Relaxed structures from a DFT study of a Ga vacancy near the interface of SiO2 on the polar faces of GaN

They can include metastable forms and reference structures, such as a clean host or a free molecule. Learned potentials proposed many of the starting structures, and made any amorphous part.

A periodic cell (Ga78H6N75O73Si33, charge +4, net moment 1 μB), relaxed in r2SCAN:
265
Lattice="11.4786 0 0 -0.4415 11.4701 0 0.483 -0.349 25.1699" pbc="T T T"
N 1.984 8.771 0.198
N 8.511 7.238 0.498
N 5.562 8.196 0.488
N 9.406 4.221 0.644
N 3.303 5.841 0.623
N 0.132 6.502 0.65
N 6.269 4.964 0.678
N 1.947 0.462 0.793
N 7.205 1.975 0.813
N 1.083 3.524 0.798
N 10.722 9.599 0.818
N 7.802 10.467 0.779
N 10.392 1.249 0.852
N 4.151 2.749 0.873
N 4.228 9.743 0.975
N 4.634 10.815 0.989
Ga 8.046 5.473 1.218
Ga 5.068 6.395 1.219
Ga 1.901 7.067 1.16
Ga 10.293 7.759 1.218
Ga 7.268 8.635 1.234
Ga 2.832 4.108 1.338
Ga 11.155 4.768 1.295
Ga 1.049 10.107 1.265
Ga 6.987 0.215 1.413
Ga 3.589 1.058 1.442
Ga 9.037 2.485 1.359
Ga 0.621 1.766 1.453
Ga 5.908 3.278 1.455
Ga 9.541 10.968 1.468
N 8.103 5.542 3.22
N 5.033 6.348 3.219
N 1.951 7.097 3.176
N 10.312 7.822 3.217
N 7.254 8.617 3.225
N 1.078 10.126 3.239
N 6.808 0.176 3.324
N 3.706 0.954 3.346
N 9.005 2.482 3.322
N 2.818 4.058 3.29
N 11.191 4.752 3.264
N 0.648 1.72 3.377
N 5.903 3.234 3.377
N 9.454 10.91 3.388
Ga 9.425 4.284 3.943
Ga 6.375 5.023 3.946
Ga 3.273 5.838 3.922
Ga 0.131 6.522 3.889
Ga 8.599 7.285 3.924
Ga 10.732 9.59 3.948
Ga 1.919 0.421 4.013
Ga 10.343 1.233 4.018
Ga 7.281 2.023 4.014
Ga 4.114 2.826 4.016
Ga 1.052 3.525 3.971
Ga 7.704 10.36 4.008
Ga 5.132 0.048 4.146
Ga 5.751 7.854 4.063
Ga 2.041 8.748 4.057
N 0.17 6.558 5.847
N 1.925 0.417 5.93
N 10.324 1.208 5.949
N 7.208 1.956 5.926
N 4.113 2.736 5.936
N 1.038 3.502 5.896
N 9.405 4.282 5.885
N 6.334 5.044 5.888
N 3.272 5.805 5.861
N 8.539 7.319 5.877
N 5.481 8.086 5.906
N 2.382 8.862 5.895
N 10.79 9.596 5.885
N 7.676 10.365 5.931
N 4.588 11.148 5.959
Ga 11.181 4.761 6.542
Ga 1.937 7.034 6.547
Ga 6.837 0.181 6.638
Ga 3.65 0.962 6.622
Ga 0.619 1.727 6.595
Ga 8.984 2.497 6.56
Ga 5.896 3.262 6.582
Ga 2.774 4.037 6.575
Ga 8.09 5.542 6.602
Ga 5.011 6.276 6.616
Ga 10.312 7.822 6.555
Ga 7.265 8.594 6.635
Ga 4.152 9.343 6.591
Ga 1.028 10.137 6.64
Ga 9.465 10.869 6.577
N 1.951 7.069 8.445
N 6.794 0.165 8.549
N 3.665 0.932 8.53
N 0.633 1.696 8.532
N 8.945 2.475 8.469
N 5.871 3.257 8.506
N 2.742 4.039 8.495
N 11.167 4.739 8.47
N 5.014 6.299 8.544
N 10.289 7.82 8.488
N 4.155 9.34 8.524
N 9.463 10.836 8.504
N 8.056 5.532 8.551
N 7.227 8.583 8.56
N 1.043 10.117 8.576
Ga 0.176 6.54 9.044
Ga 10.295 1.2 9.057
Ga 4.075 2.765 9.101
Ga 7.19 1.98 9.176
Ga 0.997 3.487 9.226
Ga 9.399 4.243 9.158
Ga 3.238 5.793 9.215
Ga 8.544 7.298 9.237
Ga 2.367 8.817 9.18
Ga 7.709 10.367 9.222
Ga 4.568 11.155 9.164
Ga 1.926 0.426 9.286
Ga 6.29 5.01 9.281
Ga 5.482 8.052 9.252
Ga 10.766 9.558 9.252
N 10.249 1.198 10.922
N 0.233 6.534 10.902
N 3.998 2.782 10.966
N 7.133 1.972 11.106
N 9.371 4.216 11.083
N 3.241 5.783 11.116
N 2.401 8.813 11.11
N 4.546 11.17 11.113
N 0.914 3.446 11.231
N 8.526 7.279 11.197
N 5.494 8.066 11.249
N 7.755 10.382 11.15
N 1.941 0.419 11.319
N 6.223 4.976 11.273
N 10.798 9.494 11.256
Ga 4.15 9.368 11.547
Ga 6.81 0.176 11.748
Ga 0.443 1.586 11.75
Ga 8.932 2.43 11.709
Ga 11.116 4.854 11.659
Ga 10.362 7.599 11.731
Ga 9.55 10.918 11.727
Ga 3.767 1.069 11.786
Ga 5.727 3.135 11.765
Ga 2.732 4.02 11.828
Ga 8.03 5.459 11.801
Ga 1.912 7.012 11.824
Ga 7.283 8.624 11.924
Ga 1.1 10.035 11.942
Ga 4.914 6.281 12.017
O 10.623 6.024 13.11
O 10.925 0.302 13.225
O 4.871 2.01 13.204
H 2.761 3.974 13.348
H 1.703 6.905 13.326
O 8.886 1.942 13.448
O 6.128 11.218 13.452
O 8.173 5.273 13.577
O 7.393 8.898 13.716
O 1.412 9.65 13.664
O 4.726 6.379 13.828
Si 9.772 0.891 14.295
Si 9.582 5.543 14.298
Si 7.02 10.307 14.439
Si 4.909 2.367 14.825
O 8.429 11.096 14.787
O 6.019 3.564 14.911
O 3.496 10.556 14.922
O 10.081 4.207 15.036
Si 2.312 9.428 14.971
O 3.058 7.998 15.052
Si 3.876 6.607 15.197
O 3.438 2.825 15.304
O 9.569 6.787 15.333
O 2.792 5.394 15.402
O 10.527 1.632 15.507
O 5.377 1.129 15.732
O 6.038 10.184 15.742
O 0.921 3.454 15.756
Si 10.835 3.149 16.002
Si 2.453 3.922 15.985
Si 4.658 11.018 15.962
O 7.357 5.69 16.087
Si 6.732 4.183 16.236
O 1.415 9.616 16.29
Si 8.455 6.837 16.493
O 4.761 6.693 16.595
O 8.045 8.404 16.711
O 7.817 3.121 16.8
O 10.339 9.783 16.851
O 5.568 4.33 17.357
O 10.277 3.236 17.545
Si 8.884 9.538 17.506
Si 0.355 9.566 17.471
O 4.083 10.796 17.464
O 2.64 3.916 17.573
O 7.99 10.869 17.781
Si 5.209 5.821 17.91
O 9.06 6.385 17.928
Si 8.756 3.075 18.13
O 0.428 8.135 18.255
O 0.685 10.796 18.5
O 6.54 6.315 18.752
Si 2.674 4.747 18.94
Si 4.698 -0.172 18.985
Si 7.84 0.234 19.026
O 8.515 1.69 18.972
O 3.995 5.693 18.968
O 9.23 9.097 19.044
O 6.264 0.226 19.126
O 1.368 5.707 19.085
Si 8.074 5.859 19.107
O 8.299 4.25 19.159
O 3.843 1.159 19.317
Si 0.921 7.204 19.483
Si 0.974 -0.194 20.035
O 3.851 10.053 19.979
O 2.741 3.599 20.074
O 2.223 7.916 20.137
O 1.5 1.296 20.379
Si 2.967 2.036 20.374
Si 9.29 9.988 20.378
O 10.432 11.12 20.447
O 8.548 6.518 20.511
O 7.817 10.825 20.493
O 11.194 7.067 20.591
Si 2.686 9.297 20.811
O 1.393 10.264 20.963
Si 9.756 7.269 21.267
O 9.419 8.86 21.503
O 5.652 0.272 21.803
O 3.764 2.046 21.801
Ga 6.491 10.585 22.15
O 3.103 8.923 22.361
Si 4.929 1.378 22.7
O 9.731 6.708 22.827
O 5.932 9.01 22.885
O 4.968 4.597 23.393
O 0.865 7.718 23.385
O 6.003 2.264 23.548
O 11.136 4.528 23.497
O 2.385 5.289 23.474
O 7.921 -0.293 23.555
O 9.843 2.196 23.603
O 8.391 4.374 23.57
O 7.061 6.631 23.576
Si 2.069 8.745 23.584
O 1.331 1.31 23.742
O 4.395 7.084 23.73
Ga 0.724 5.937 23.817
Si 5.864 7.751 23.842
O 1.484 10.249 23.786
O 10.068 10.693 23.81
O 3.998 0.592 23.883
Ga 6.614 4.045 23.852
Si 8.608 7.069 23.918
O 8.442 8.668 23.875
Ga 11.039 0.943 24.025
Si 9.826 3.754 23.976
Si 3.858 5.559 23.965
Si 2.443 0.249 24.171
Si 8.588 10.223 24.175
H 1.557 3.096 24.944
H 7.645 1.583 24.954
H 4.763 2.365 25.022
H 11.156 9.377 24.97

A periodic cell (Ga78H6N75O73Si33, charge +4, net moment 1 μB), relaxed in r2SCAN:
265
Lattice="11.4786 0 0 -0.4415 11.4701 0 0.483 -0.349 25.1699" pbc="T T T"
N 2.128 8.86 0.241
N 5.074 10.24 0.268
N 8.488 7.281 0.515
N 3.315 5.868 0.617
N 9.407 4.255 0.654
N 6.311 4.904 0.682
N 0.166 6.531 0.675
N 1.941 0.505 0.794
N 10.396 1.293 0.833
N 7.209 1.934 0.8
N 1.064 3.558 0.796
N 10.746 9.646 0.829
N 7.871 10.527 0.763
N 4.143 2.787 0.873
Ga 1.946 7.221 1.182
Ga 11.161 4.819 1.328
Ga 8.065 5.495 1.264
Ga 10.372 7.811 1.252
Ga 7.488 8.733 1.343
Ga 1.144 10.09 1.288
Ga 9.036 2.507 1.373
Ga 2.785 4.13 1.358
Ga 4.998 5.996 1.432
Ga 6.982 0.181 1.463
Ga 3.496 1.16 1.532
Ga 0.615 1.797 1.46
Ga 5.93 3.202 1.48
Ga 9.602 11.015 1.484
N 8.121 5.573 3.237
N 1.961 7.138 3.191
N 10.317 7.856 3.233
N 7.274 8.637 3.233
N 6.816 0.208 3.337
N 9.004 2.515 3.329
N 2.843 4.081 3.302
N 11.208 4.803 3.29
N 5.066 6.339 3.277
N 4.183 9.412 3.335
N 1.092 10.148 3.26
N 3.735 0.995 3.371
N 0.655 1.765 3.38
N 5.932 3.271 3.386
N 9.487 10.941 3.397
Ga 9.446 4.314 3.943
Ga 3.253 5.889 3.928
Ga 0.202 6.608 3.876
Ga 8.584 7.333 3.929
Ga 5.462 8.175 3.891
Ga 2.462 8.904 3.89
Ga 10.818 9.621 3.932
Ga 1.937 0.434 3.982
Ga 10.352 1.269 4.006
Ga 7.26 2.002 4.01
Ga 4.157 2.808 4.013
Ga 1.067 3.565 3.969
Ga 6.399 5.073 3.981
Ga 7.72 10.404 3.99
Ga 4.6 11.115 3.967
N 1.955 0.475 5.915
N 10.351 1.26 5.949
N 7.248 2.006 5.933
N 4.153 2.794 5.941
N 1.067 3.552 5.909
N 9.437 4.32 5.899
N 6.372 5.077 5.916
N 3.293 5.864 5.878
N 0.195 6.607 5.863
N 8.572 7.355 5.89
N 5.517 8.115 5.886
N 2.404 8.9 5.9
N 10.802 9.646 5.893
N 7.698 10.408 5.92
N 4.619 11.201 5.933
Ga 3.721 0.987 6.537
Ga 2.822 4.091 6.527
Ga 11.209 4.825 6.511
Ga 1.959 7.128 6.513
Ga 10.338 7.871 6.52
Ga 4.187 9.392 6.512
Ga 1.085 10.16 6.537
Ga 9.475 10.92 6.533
Ga 6.823 0.221 6.571
Ga 0.652 1.764 6.558
Ga 9.01 2.535 6.551
Ga 5.936 3.299 6.568
Ga 8.124 5.584 6.586
Ga 5.06 6.358 6.558
Ga 7.254 8.626 6.566
N 6.84 0.226 8.521
N 3.713 0.999 8.488
N 0.664 1.761 8.532
N 8.991 2.526 8.485
N 5.929 3.308 8.517
N 2.806 4.1 8.466
N 11.198 4.816 8.471
N 5.063 6.347 8.538
N 1.968 7.123 8.493
N 10.321 7.882 8.502
N 7.258 8.639 8.535
N 4.204 9.398 8.512
N 1.087 10.19 8.515
N 9.478 10.921 8.484
N 8.103 5.575 8.562
Ga 0.181 6.595 9.03
Ga 10.326 1.257 9.06
Ga 4.131 2.814 9.051
Ga 1.06 3.578 9.121
Ga 3.302 5.839 9.136
Ga 2.422 8.922 9.072
Ga 10.805 9.672 9.123
Ga 4.619 11.218 9.087
Ga 1.99 0.481 9.169
Ga 7.237 2.016 9.165
Ga 9.443 4.283 9.155
Ga 8.55 7.355 9.172
Ga 5.517 8.113 9.193
Ga 7.726 10.423 9.179
Ga 6.339 5.063 9.255
N 4.065 2.86 10.935
N 10.339 1.264 10.979
N 0.201 6.617 11.008
N 4.591 11.251 11.046
N 7.194 2.012 11.127
N 1.023 3.571 11.111
N 9.439 4.246 11.088
N 3.277 5.863 11.121
N 2.447 8.937 11.079
N 10.848 9.643 11.117
N 7.776 10.433 11.126
N 8.555 7.339 11.182
N 5.524 8.122 11.231
N 2.007 0.485 11.298
N 6.28 5.049 11.309
Ga 1.958 7.146 11.408
Ga 0.597 1.755 11.468
Ga 10.338 7.862 11.47
Ga 4.233 9.469 11.497
Ga 3.828 1.131 11.714
Ga 5.792 3.187 11.729
Ga 11.171 4.845 11.72
Ga 9.548 10.972 11.723
Ga 6.837 0.214 11.761
Ga 8.986 2.465 11.766
Ga 2.797 4.067 11.789
Ga 8.12 5.503 11.8
Ga 7.304 8.688 11.902
Ga 1.095 10.135 11.874
Ga 4.974 6.37 11.973
O 4.879 1.982 13.173
H 2.825 4.015 13.31
O 10.685 -0.114 13.378
O 11.092 5.461 13.429
O 5.994 11.01 13.383
O 8.87 1.81 13.458
O 8.409 5.229 13.541
O 1.315 9.422 13.559
O 7.403 8.829 13.714
O 4.562 6.549 13.801
Si 9.66 0.706 14.354
Si 9.785 5.314 14.371
Si 6.904 10.191 14.45
Si 4.877 2.262 14.796
O 5.994 3.451 14.937
Si 2.099 9.393 14.934
O 3.441 10.257 14.894
O 8.161 11.093 14.961
Si 3.839 6.422 15.212
O 2.579 7.702 15.192
O 3.395 2.703 15.289
O 9.905 3.999 15.289
O 2.745 5.235 15.367
O 9.701 6.617 15.361
O 10.493 1.429 15.542
H 1.798 7.238 15.546
O 5.262 0.95 15.643
O 5.89 9.984 15.726
O 0.855 3.289 15.819
Si 2.388 3.754 15.998
O 7.36 5.6 16.034
Si 4.552 10.857 15.963
Si 10.77 2.922 16.105
Si 6.733 4.099 16.241
O 1.253 9.609 16.247
Si 8.509 6.709 16.446
O 4.678 6.633 16.585
O 8.068 8.277 16.638
O 7.768 3.026 16.854
O 10.269 9.764 16.874
O 5.531 4.288 17.32
O 3.923 10.709 17.445
Si 8.803 9.452 17.478
Si 0.266 9.561 17.518
O 2.628 3.866 17.566
O 10.245 2.978 17.662
O 7.872 10.756 17.746
Si 5.185 5.752 17.921
O 9.046 6.273 17.915
Si 8.698 2.957 18.191
O 0.435 8.122 18.265
O 0.664 10.791 18.498
O 6.522 6.252 18.722
Si 2.626 4.702 18.939
Si 4.567 -0.251 18.981
Si 7.728 0.122 18.992
O 8.37 1.585 19.007
O 3.965 5.632 18.963
O 1.343 5.694 19.027
O 9.148 9.014 19.014
O 6.153 0.072 19.07
Si 8.057 5.786 19.107
O 8.264 4.173 19.183
O 3.771 1.126 19.281
Si 0.885 7.169 19.519
O 3.699 10.015 19.992
Si 0.913 -0.24 20.057
O 2.65 3.552 20.059
O 2.171 7.845 20.226
Si 9.237 9.929 20.337
O 1.464 1.234 20.414
Si 2.92 1.995 20.379
O 7.756 10.754 20.443
O 10.348 11.088 20.361
O 8.498 6.471 20.502
O 11.12 6.991 20.559
Si 2.593 9.245 20.914
O 1.256 10.167 20.977
Si 9.703 7.226 21.276
O 9.399 8.824 21.47
O 5.629 0.286 21.749
O 3.762 2.056 21.763
Ga 6.492 10.607 22.02
O 6.02 8.86 22.282
O 3.071 8.956 22.443
Si 4.909 1.37 22.683
O 9.637 6.711 22.833
O 0.879 7.727 23.349
O 5.024 4.658 23.376
Si 5.818 7.831 23.446
O 5.991 2.261 23.513
O 11.127 4.611 23.507
O 2.425 5.301 23.488
O 7.371 11.109 23.527
O 9.852 2.262 23.589
O 8.379 4.424 23.583
O 1.342 1.339 23.727
O 6.991 6.734 23.721
O 4.423 7.126 23.712
O 10.017 10.787 23.711
O 3.98 0.6 23.845
Si 2.067 8.744 23.751
O 8.409 8.721 23.846
O 1.442 10.267 23.807
Ga 6.624 4.003 23.857
Ga 0.77 5.986 23.864
Ga 11.049 1.004 24.021
Si 9.833 3.815 23.99
Si 3.896 5.583 23.977
Si 8.576 7.13 23.959
Si 2.431 0.253 24.181
Si 8.58 10.278 24.152
H 7.642 1.544 24.944
H 1.543 3.135 24.942
H 4.725 2.37 25.023
H 11.21 9.405 24.98
N 5.966 8.841 25.158

A periodic cell (Ga78H6N75O73Si33, charge -2, net moment 1 μB), relaxed in r2SCAN:
265
Lattice="11.4786 0 0 -0.4415 11.4701 0 0.483 -0.349 25.1699" pbc="T T T"
N 8.529 7.263 0.54
Si 4.239 9.329 0.645
N 9.451 4.144 0.693
N 0.222 6.506 0.705
N 1.989 0.33 0.834
N 1.088 3.415 0.843
N 6.283 4.925 0.769
N 3.271 5.728 0.753
N 10.399 1.117 0.881
N 7.246 1.883 0.907
N 10.857 9.536 0.872
N 7.768 10.346 0.867
N 4.168 2.63 0.954
N 5.397 8.136 1.1
Ga 8.073 5.444 1.231
N 2.663 8.843 1.244
Ga 11.207 4.734 1.333
Ga 5.043 6.302 1.34
Ga 10.322 7.717 1.277
N 4.611 10.921 1.258
Ga 0.67 1.623 1.446
Ga 9.051 2.389 1.416
Ga 2.86 3.968 1.417
Ga 2.005 7.066 1.391
Ga 7.199 8.547 1.371
Ga 6.802 0.077 1.472
Ga 3.771 0.806 1.473
Ga 5.936 3.2 1.483
Ga 1.201 9.998 1.463
Ga 9.527 10.826 1.488
N 11.211 4.708 3.315
N 8.132 5.487 3.26
N 10.33 7.76 3.287
N 6.872 0.143 3.443
N 3.698 0.921 3.446
N 0.648 1.66 3.396
N 9.032 2.423 3.382
N 5.937 3.177 3.432
N 2.833 3.964 3.373
N 5.043 6.215 3.355
N 1.932 6.978 3.381
N 7.306 8.538 3.359
N 1.046 10.082 3.42
N 9.481 10.83 3.429
N 4.176 9.305 3.71
Ga 9.441 4.228 3.943
Ga 0.17 6.491 3.948
Ga 5.528 7.995 3.901
Ga 2.375 8.781 3.931
Ga 4.63 11.127 3.947
Ga 1.952 0.377 4.037
Ga 10.359 1.154 4.012
Ga 7.273 1.918 4.028
Ga 4.152 2.697 4.021
Ga 1.065 3.457 3.974
Ga 6.379 4.983 3.965
Ga 3.289 5.748 3.982
Ga 8.586 7.244 3.957
Ga 10.784 9.528 3.997
Ga 7.713 10.308 4.024
N 1.053 3.458 5.936
N 9.432 4.234 5.923
N 6.375 4.995 5.945
N 3.292 5.757 5.942
N 0.171 6.512 5.932
N 8.57 7.262 5.942
N 5.508 8.03 5.948
N 1.939 0.391 5.993
N 10.347 1.162 5.985
N 7.246 1.93 5.982
N 4.145 2.709 5.987
N 2.385 8.819 5.96
N 10.785 9.553 5.961
N 7.703 10.323 5.989
N 4.614 11.117 5.98
Ga 11.199 4.727 6.538
Ga 1.961 7.032 6.522
Ga 4.174 9.309 6.538
Ga 6.819 0.137 6.582
Ga 3.716 0.903 6.559
Ga 0.64 1.681 6.59
Ga 9.008 2.452 6.556
Ga 5.926 3.224 6.571
Ga 2.809 3.997 6.558
Ga 8.116 5.498 6.602
Ga 5.053 6.266 6.58
Ga 10.321 7.782 6.57
Ga 7.251 8.539 6.591
Ga 1.066 10.072 6.593
Ga 9.471 10.827 6.583
N 3.697 0.916 8.525
N 8.985 2.455 8.506
N 5.905 3.236 8.533
N 2.776 4.024 8.507
N 11.182 4.727 8.497
N 1.977 7.044 8.467
N 10.31 7.803 8.531
N 9.486 10.83 8.544
N 6.827 0.147 8.556
N 0.651 1.687 8.573
N 8.09 5.506 8.591
N 5.048 6.274 8.562
N 7.256 8.561 8.575
N 4.182 9.318 8.562
N 1.062 10.095 8.586
Ga 0.208 6.532 9.022
Ga 10.316 1.177 9.072
Ga 7.219 1.952 9.149
Ga 4.104 2.74 9.057
Ga 2.393 8.8 9.14
Ga 4.6 11.135 9.107
Ga 1.969 0.396 9.202
Ga 1.038 3.502 9.163
Ga 9.425 4.221 9.163
Ga 3.274 5.785 9.184
Ga 8.561 7.287 9.221
Ga 5.51 8.035 9.209
Ga 10.79 9.551 9.224
Ga 7.723 10.345 9.194
Ga 6.316 4.995 9.256
N 4.029 2.784 10.943
N 0.263 6.544 10.898
N 10.307 1.195 10.982
N 7.174 1.967 11.106
N 9.403 4.208 11.121
N 3.279 5.796 11.114
N 2.418 8.819 11.106
N 7.777 10.38 11.147
N 4.572 11.175 11.092
N 0.971 3.507 11.192
N 8.549 7.282 11.21
N 10.82 9.498 11.24
N 1.979 0.425 11.304
N 6.252 4.98 11.288
N 5.524 8.067 11.253
Ga 0.555 1.673 11.539
Ga 4.174 9.368 11.475
Ga 11.143 4.879 11.633
Ga 6.831 0.167 11.708
Ga 3.8 1.066 11.722
Ga 8.964 2.416 11.729
Ga 5.765 3.14 11.715
Ga 10.388 7.627 11.683
Ga 2.787 4.038 11.792
Ga 8.054 5.466 11.79
Ga 1.941 7.023 11.797
Ga 9.565 10.894 11.755
Ga 7.302 8.632 11.908
Ga 1.109 10.043 11.892
Ga 4.946 6.302 11.992
O 10.651 6.078 13.1
O 4.897 2.088 13.191
H 2.775 3.967 13.318
H 1.742 6.912 13.306
O 10.747 0.057 13.355
O 6.101 11.221 13.42
O 8.866 1.925 13.472
O 8.184 5.345 13.59
O 1.357 9.678 13.638
O 7.399 8.928 13.717
O 4.733 6.445 13.825
Si 9.699 0.84 14.333
Si 9.611 5.599 14.267
Si 6.955 10.316 14.438
Si 4.943 2.474 14.782
O 3.424 10.704 14.84
O 6.008 3.711 14.869
O 10.141 4.231 14.923
Si 2.288 9.524 14.919
O 8.266 11.164 14.937
O 3.079 8.114 15.019
Si 3.863 6.704 15.163
O 3.492 2.919 15.341
O 9.604 6.807 15.347
O 2.769 5.487 15.358
O 10.509 1.652 15.493
O 5.447 1.218 15.648
O 0.955 3.453 15.667
O 5.903 10.163 15.686
Si 10.856 3.18 15.915
Si 2.452 4.009 15.942
Si 4.613 11.127 15.872
O 7.277 5.914 16.037
Si 6.715 4.382 16.167
O 1.42 9.708 16.256
Si 8.445 6.987 16.45
O 4.706 6.797 16.59
O 8.079 8.564 16.601
O 7.872 3.382 16.675
O 10.331 9.992 16.694
O 5.564 4.46 17.315
O 10.317 3.398 17.449
Si 0.291 9.627 17.378
Si 8.879 9.752 17.382
O 4.012 11.001 17.359
O 2.556 4.071 17.535
O 7.921 11.036 17.595
Si 5.175 5.932 17.904
O 8.993 6.555 17.906
Si 8.783 3.27 18.021
O 0.231 8.112 17.989
O 0.665 10.746 18.504
O 8.53 1.87 18.762
O 6.496 6.425 18.754
Si 4.721 0.025 18.874
Si 7.859 0.411 18.892
Si 2.595 4.881 18.92
O 3.941 5.798 18.937
O 9.286 9.336 18.901
O 6.266 0.474 18.959
O 8.315 4.405 19.082
O 1.29 5.838 19.077
Si 8.052 6.011 19.114
O 3.844 1.339 19.229
Si 0.772 7.36 19.33
O 2.09 8.212 19.71
O 3.901 10.197 19.774
Si 1.002 -0.133 20.019
O 2.678 3.717 20.026
O 1.446 1.412 20.164
O 7.939 11.14 20.239
Si 2.903 2.138 20.299
Si 9.244 10.191 20.285
O 8.541 6.631 20.508
O 11.089 7.342 20.465
O 10.513 11.167 20.493
Si 2.732 9.412 20.567
O 1.558 10.465 20.949
Si 9.691 7.488 21.292
O 9.214 9.04 21.382
O 3.606 2.071 21.74
O 3.284 8.748 21.915
O 5.522 0.245 21.961
Si 4.756 1.478 22.716
O 9.757 7.075 22.849
O 1.081 7.476 23.039
Si 2.484 8.248 23.252
Ga 5.481 10.584 23.29
O 10.512 2.255 23.527
O 5.685 2.486 23.516
O 10.772 4.841 23.533
O 4.959 4.996 23.459
O 1.284 0.52 23.585
O 7.41 6.036 23.579
O 8.294 3.54 23.671
O 2.253 4.812 23.691
O 7.922 8.566 23.843
O 9.739 10.555 23.776
O 7.129 11.072 23.806
O 3.932 0.538 23.855
Ga 6.637 4.345 23.902
Ga 0.741 5.866 23.874
Si 8.529 7.053 23.944
Si 9.849 3.624 24.022
O 3.42 7.136 23.977
O 2.09 9.666 24.003
Ga 11.025 0.665 24.09
Si 3.638 5.515 24.131
Si 2.53 -0.193 24.248
O 4.785 9.238 24.174
Si 8.296 10.073 24.268
H 1.613 3.093 24.987
H 11.345 9.263 25.021
H 7.681 1.553 25.051
H 4.783 2.304 25.098
